[PBEsol] Rb3CdH5 (I4/mcm, no. 140): mean atomic volume = 20.6 Å^3/atom
[LDA] AgCuPbSiTe4 (I-4, no. 82): mean atomic volume = 29.9 Å^3/atom